According to ensemble Monte Carlo (on r2SCAN's valleys corrected by HSE06), ordered ZnSe0.25S0.75 (space group Amm2, No. 38) has a mean velocity of electrons over their first 50 nm at 100 kV/cm of 2.19 10⁷ cm/s and a drift velocity of electrons at 100 kV/cm of 1.43 10⁷ cm/s.

At the ensemble Monte Carlo (on r2SCAN's valleys corrected by HSE06, with an input set by hand) level, In5AsP4 (space group I-4) (bands: hse06, direction: fastest, kelvin: 300, field: 100, length: 50, height: 0.57) (remark: with an input chosen by hand) shows a mean velocity of electrons over their first 50 nm at 100 kV/cm of 5.36 10⁷ cm/s and an electron mobility along the field by Monte Carlo of 6200 cm²/(V s).

At the ensemble Monte Carlo (on r2SCAN's valleys corrected by HSE06, with an input set by hand) level, Cd2GaAlSb2Te2 (space group Pm, No. 6) (bands: hse06, direction: fastest, kelvin: 300, field: 100, length: 50, height: 0.6) (remark: with an input chosen by hand) shows a mean velocity of electrons over their first 50 nm at 100 kV/cm of 5.06 10⁷ cm/s and an electron mobility along the field by Monte Carlo of 3000 cm²/(V s).

According to ensemble Monte Carlo (on r2SCAN's valleys corrected by HSE06, with an input set by hand), BeInAlS4 (space group I-4, No. 82) (bands: hse06, direction: fastest, kelvin: 300, field: 100, length: 50, height: 0.67) (remark: with an input chosen by hand) has a mean velocity of electrons over their first 50 nm at 100 kV/cm of 1.20 10⁷ cm/s and an electron mobility along the field by Monte Carlo of 240 cm²/(V s).

According to ensemble Monte Carlo (on r2SCAN's valleys corrected by HSE06), ordered InSe0.75S0.25 (space group P6_3mc, No. 186) has a mean velocity of electrons over their first 50 nm at 100 kV/cm of 2.88 10⁷ cm/s and a drift velocity of electrons at 100 kV/cm of 0.56 10⁷ cm/s.

According to ensemble Monte Carlo (on r2SCAN's valleys corrected by HSE06), AgHg2GaS4 (space group I-42m) (bands: hse06, direction: fastest, kelvin: 300, field: 100, length: 50) has a mean velocity of electrons over their first 50 nm at 100 kV/cm of 3.11 10⁷ cm/s and an electron mobility along the field by Monte Carlo of 620 cm²/(V s).

According to ensemble Monte Carlo (on r2SCAN's valleys corrected by HSE06), ordered Hg0.4Zn0.6S (space group C2, No. 5) (bands: hse06, direction: fastest, kelvin: 300, field: 100, length: 50) has a mean velocity of electrons over their first 50 nm at 100 kV/cm of 2.57 10⁷ cm/s and an electron mobility along the field by Monte Carlo of 500 cm²/(V s).

At the ensemble Monte Carlo (on r2SCAN's valleys corrected by HSE06) level, ordered Mg0.5Zn0.5S (space group Pna2_1, No. 33) (bands: hse06, direction: fastest, kelvin: 300, field: 100, length: 50) shows a mean velocity of electrons over their first 50 nm at 100 kV/cm of 1.57 10⁷ cm/s and an electron mobility along the field by Monte Carlo of 330 cm²/(V s).

At the ensemble Monte Carlo (on r2SCAN's valleys corrected by HSE06) level, LiInSeS (space group R3m, No. 160) (bands: hse06, direction: fastest, kelvin: 300, field: 100, length: 50) shows a mean velocity of electrons over their first 50 nm at 100 kV/cm of 0.64 10⁷ cm/s and an electron mobility along the field by Monte Carlo of 86 cm²/(V s).

According to ensemble Monte Carlo (on r2SCAN's valleys corrected by HSE06), ringwoodite (magnesium orthosilicate) (bands: hse06, direction: fastest, kelvin: 300, field: 100, length: 50) has a mean velocity of electrons over their first 50 nm at 100 kV/cm of 1.00 10⁷ cm/s and an electron mobility along the field by Monte Carlo of 250 cm²/(V s).

According to ensemble Monte Carlo (on r2SCAN's valleys corrected by HSE06, with an input set by hand), Be2GeO4 (space group I-42d) (bands: hse06, direction: fastest, kelvin: 300, field: 100, length: 50, alpha: 0.27) (remark: with an input chosen by hand) has a mean velocity of electrons over their first 50 nm at 100 kV/cm of 0.95 10⁷ cm/s and an electron mobility along the field by Monte Carlo of 190 cm²/(V s).

At the ensemble Monte Carlo (on r2SCAN's valleys corrected by HSE06) level, Cd2GaAsS2 (space group Cmc2_1, No. 36) (bands: hse06, direction: fastest, kelvin: 300, field: 100, length: 50) shows a mean velocity of electrons over their first 50 nm at 100 kV/cm of 3.78 10⁷ cm/s and an electron mobility along the field by Monte Carlo of 1400 cm²/(V s).

At the ensemble Monte Carlo (on r2SCAN's valleys corrected by HSE06) level, HgZn2Se3 (space group I-4m2) (bands: hse06, direction: fastest, kelvin: 300, field: 100, length: 50) shows a mean velocity of electrons over their first 50 nm at 100 kV/cm of 4.10 10⁷ cm/s and an electron mobility along the field by Monte Carlo of 1100 cm²/(V s).

According to ensemble Monte Carlo (on r2SCAN's valleys corrected by HSE06), AgCdSbSe4 (space group I-4) (bands: hse06, direction: fastest, kelvin: 300, field: 100, length: 50) has a mean velocity of electrons over their first 50 nm at 100 kV/cm of 1.95 10⁷ cm/s and an electron mobility along the field by Monte Carlo of 1000 cm²/(V s).

At the ensemble Monte Carlo (on r2SCAN's valleys corrected by HSE06) level, AgInSiSe4 (space group I-4, No. 82) shows a mean velocity of electrons over their first 50 nm at 100 kV/cm of 2.28 10⁷ cm/s and a drift velocity of electrons at 100 kV/cm of 0.88 10⁷ cm/s.

At the ensemble Monte Carlo (on r2SCAN's valleys corrected by HSE06) level, PbSi2O6 (space group P4_2/mnm, No. 136) shows a mean velocity of electrons over their first 50 nm at 100 kV/cm of 1.12 10⁷ cm/s and a drift velocity of electrons at 100 kV/cm of 1.19 10⁷ cm/s.

According to ensemble Monte Carlo (on r2SCAN's valleys corrected by HSE06), LiGa2AsTe2 (space group Cmc2_1, No. 36) (bands: hse06, direction: fastest, kelvin: 300, field: 100, length: 50) has a mean velocity of electrons over their first 50 nm at 100 kV/cm of 1.64 10⁷ cm/s and an electron mobility along the field by Monte Carlo of 1600 cm²/(V s).

At the ensemble Monte Carlo (on r2SCAN's valleys corrected by HSE06) level, chalcopyrite In0.5Ga0.5P shows a mean velocity of electrons over their first 50 nm at 100 kV/cm of 2.94 10⁷ cm/s and a drift velocity of electrons at 100 kV/cm of 0.98 10⁷ cm/s.

According to ensemble Monte Carlo (on r2SCAN's valleys corrected by HSE06), inverse spinel magnesium orthostannate (space group Imma, No. 74) (bands: hse06, direction: fastest, kelvin: 300, field: 100, length: 50) has a mean velocity of electrons over their first 50 nm at 100 kV/cm of 1.16 10⁷ cm/s and an electron mobility along the field by Monte Carlo of 280 cm²/(V s).

According to ensemble Monte Carlo (on r2SCAN's valleys corrected by HSE06), CuHgCdZnAlTe5 (space group P1, No. 1) (bands: hse06, direction: fastest, kelvin: 300, field: 100, length: 50) has a mean velocity of electrons over their first 50 nm at 100 kV/cm of 3.87 10⁷ cm/s and an electron mobility along the field by Monte Carlo of 1500 cm²/(V s).

According to ensemble Monte Carlo (on r2SCAN's valleys corrected by HSE06), Cd5P2I4 (space group P31m) (bands: hse06, direction: fastest, kelvin: 300, field: 100, length: 50) has a mean velocity of electrons over their first 50 nm at 100 kV/cm of 2.17 10⁷ cm/s and an electron mobility along the field by Monte Carlo of 320 cm²/(V s).

At the ensemble Monte Carlo (on r2SCAN's valleys corrected by HSE06) level, CdSiSe2S (space group C222_1, No. 20) (bands: hse06, direction: fastest, kelvin: 300, field: 100, length: 50) shows a mean velocity of electrons over their first 50 nm at 100 kV/cm of 1.72 10⁷ cm/s and an electron mobility along the field by Monte Carlo of 270 cm²/(V s).

According to ensemble Monte Carlo (on r2SCAN's valleys corrected by HSE06, with an input set by hand), InGaSe3 (space group Cc, No. 9) (bands: hse06, direction: fastest, kelvin: 300, field: 100, length: 50, alpha: 0.43) (remark: with an input chosen by hand) has a mean velocity of electrons over their first 50 nm at 100 kV/cm of 3.52 10⁷ cm/s and an electron mobility along the field by Monte Carlo of 650 cm²/(V s).

At the ensemble Monte Carlo (on r2SCAN's valleys corrected by HSE06) level, Cd3Ga2As2Se2S (space group Cm, No. 8) shows a mean velocity of electrons over their first 50 nm at 100 kV/cm of 4.61 10⁷ cm/s and a drift velocity of electrons at 100 kV/cm of 0.73 10⁷ cm/s.

According to ensemble Monte Carlo (on r2SCAN's valleys corrected by HSE06), ordered CdTe0.75Se0.25 (space group P-43m, No. 215) has a mean velocity of electrons over their first 50 nm at 100 kV/cm of 4.11 10⁷ cm/s and a drift velocity of electrons at 100 kV/cm of 0.54 10⁷ cm/s.

At the ensemble Monte Carlo (on r2SCAN's valleys corrected by HSE06) level, ordered Cd0.875Zn0.125Te (space group F-43m, No. 216) shows a mean velocity of electrons over their first 50 nm at 100 kV/cm of 4.12 10⁷ cm/s and a drift velocity of electrons at 100 kV/cm of 0.49 10⁷ cm/s.

At the ensemble Monte Carlo (on r2SCAN's valleys corrected by HSE06, with an input set by hand) level, AgGaGeSe4 (space group I-4, No. 82) (bands: hse06, direction: fastest, kelvin: 300, field: 100, length: 50, height: 0.55) (remark: with an input chosen by hand) shows a mean velocity of electrons over their first 50 nm at 100 kV/cm of 2.80 10⁷ cm/s and an electron mobility along the field by Monte Carlo of 830 cm²/(V s).

According to ensemble Monte Carlo (on r2SCAN's valleys corrected by HSE06), chalcopyrite ZnGeAs2 (space group I-42d) (bands: hse06, direction: fastest, kelvin: 300, field: 100, length: 50) has a mean velocity of electrons over their first 50 nm at 100 kV/cm of 3.80 10⁷ cm/s and an electron mobility along the field by Monte Carlo of 16000 cm²/(V s).

According to ensemble Monte Carlo (on r2SCAN's valleys corrected by HSE06), MgCdS2 (space group I-42d) has a mean velocity of electrons over their first 50 nm at 100 kV/cm of 1.52 10⁷ cm/s and a drift velocity of electrons at 100 kV/cm of 1.74 10⁷ cm/s.

According to ensemble Monte Carlo (on r2SCAN's valleys corrected by HSE06), Cd2ZnBeS4 (space group I-4, No. 82) (bands: hse06, direction: fastest, kelvin: 300, field: 100, length: 50) has a mean velocity of electrons over their first 50 nm at 100 kV/cm of 1.87 10⁷ cm/s and an electron mobility along the field by Monte Carlo of 370 cm²/(V s).